Calculated properties

According to ωB97M-V//ωB97X-D3(BJ), gaseous PMe(SiMe3) (name: methyl(trimethylsilyl)phosphorus) (remark: not checked against measurements) has an adiabatic ionization energy (the cation is rearranged) of 6.87 eV.
According to HSE06 on r²SCAN geometries, an O atom (bonded to 2 In, 1 Ga and 1 Zn; 2.72 Å from the defect) at an O vacancy holding one H (charge -1; as H on metal; the missing O was bonded to 2 In and 2 Zn; nearest metals In at 2.2 Å, In at 2.3 Å, Zn at 2.4 Å, Ga at 2.9 Å and Zn at 3.0 Å) in amorphous mixed oxide of indium, gallium and zinc in the atomic proportions 2:1:3 (remark: such values missed their lab check; a learned potential made the glass; it may ionize in a larger cell; metals trap two of the electrons, and in HSE06 such forms are almost never as stable as charge +1) has a quadrupole coupling C_Q of ¹⁷O of -2.90 MHz.
According to PBEsol ΔSCF on r²SCAN+rVV10 geometries, a C atom (in a molecule with no bond to the surface; bonded to 3 H and Si) of intact adsorbed SiMe(OMe)3 on (101) surface of α-cristobalite SiO2 with a single-silanol density of 4.9 nm⁻² (adsorbed at a surface density of 0.61 × 10¹⁴ per cm²) (remark: not checked against measurements) has a core-level C 1s binding-energy shift (relative to C bonded to 3 H and Si in gaseous SiMe(OMe)3) of 0.78 eV.
According to r²SCAN, a Pt_i center in α-Al2O3 (total magnetization (μB): 1 for q = +3, 0 for q = +2) (remark: the same atoms are lower as another defect; a lower electronic state was found; such barriers missed their lab check, and real ones can be far lower) has a Marcus capture barrier (electron capture at charge +3) of 2.02 eV, a classical capture barrier from the configuration-coordinate curves (hole capture at charge +2) of 0.06 eV and a Marcus capture barrier (hole capture at charge +2) of 0.04 eV.
According to rev-vdW-DF2, the reaction Rh(C2H4)(acac)* → Rh(acac)* + C2H4* on Rh(100) (acac: acetylacetonate) (remark: this method missed its lab check) has an activation barrier from the adsorbed reactant of 0.64 eV.
According to PBEsol (partly with r²SCAN force constants) + T-matrix and Boltzmann transport, a Gd_In center in rhombohedral ZnInGaO4 (#160) (1 × 10²⁰ neutral defects per cm³, ordered configuration, averaged over crystal directions) (remark: the same calculation in r2SCAN missed its lab check; the real, disordered material conducts heat much less well) has a lattice thermal conductivity at 200 K of 34.6 W/(m K), a lattice thermal conductivity at 400 K of 14.8 W/(m K) and a lattice thermal conductivity at 600 K of 9.52 W/(m K).
According to DD-PBE0 on HSE06 geometries, the F_O–Zr_La center in hexagonal La2O3 (charge +1, spin 1/2, on the O site with 6 La at a mean 2.73 Å, about C1 symmetry, nucleus: O with 1 Zr at 2.14 Å and 3 La at 2.31 to 2.37 Å, 2.14 Å from the atom with the most spin) has an isotropic ¹⁷O hyperfine coupling a of -6.47 MHz, an axial ¹⁷O hyperfine coupling b (A∥ = a + 2b) of -6.24 MHz and a net spin on the atom (in its Voronoi cell) of 0.074 electrons.
At the r²SCAN level, a Ga atom (bonded to 4 O; 3.97 Å from the defect) at interstitial H (charge +1; as a hydroxyl; nearest metals Ga at 2.4 Å, Ga at 2.4 Å, Ga at 2.6 Å, Ga at 2.9 Å and Ga at 2.9 Å) in amorphous gallium-zinc oxide (2:1 Ga:Zn) (remark: such values missed their lab check; a learned potential made the glass; includes a lasting rearrangement of the glass) shows a quadrupole coupling C_Q of ⁷¹Ga of -10.6 MHz and a field-gradient asymmetry η of 0.54.
At the r²SCAN-D4/SMD//B3LYP-D4 level, the aqueous-phase H3PO4 attack that cleaves the Ti–O bond of the Ti-silicate model cluster Ti(OH)3-OSi(OH)3 (1 M etchant, 3 more waters treated explicitly, bond from the metal to the incoming group forms first) (remark: this method missed its lab check; includes the metal's uptake of water; the metal may hold too few waters; forms with a further bridge, which can be much lower, were left out) shows a Gibbs energy of the third intermediate relative to the separated reactants (with the bond whole and a new group other than water on the metal, 25 °C) of -16.7 kJ/mol, a Gibbs energy of the fourth transition state relative to the separated reactants (Ti-O breaks, 25 °C) of -2.3 kJ/mol and a Gibbs energy of the product complex relative to the separated reactants (25 °C) of -26.5 kJ/mol.
At the rev-vdW-DF2 level, an ordered monolayer of the carboxylic acid C9H18O2 (R-COOH → RCOO* + ½ H2, R = octyl) on bare Al(111) (4.15 molecules per nm², 2 per cell) shows a number of gauche bonds in the tails of 0 per cell, a mean number of bonds to the surface of 2 per molecule and a mean bond length from the molecule's O to the surface's Al of 1.92 Å.
At the r²SCAN level, the B_Al–Va_Al center in wurtzite AlN (charge -3, C1 symmetry, atom: the defect's B, with 4 N as neighbours) (remark: the structure may be metastable in r2SCAN) shows a single-atom (Einstein) wavenumber (stiffest axis, with all other atoms held) of 776 cm-1, a single-atom (Einstein) wavenumber (middle axis, with all other atoms held) of 556 cm-1 and a single-atom (Einstein) wavenumber (softest axis, with all other atoms held) of 496 cm-1.
According to r²SCAN, cleavage along the (11-20) plane of rhombohedral Bi (#166) (crystal structure: A7) (remark: this method missed its lab check; may depend on the slab's thickness; leaves out plastic flow and lattice trapping) has a Griffith mode-I fracture toughness (lowest over the crack front's directions) of 0.177 MPa m^0.5 and a Griffith mode-I fracture toughness (highest over the crack front's directions) of 0.223 MPa m^0.5.